Computed values

- Rb₂GdTmO₄ [P-3m1]: r2SCAN M_tot (excl. Tm 4f) 0.00 μB per formula unit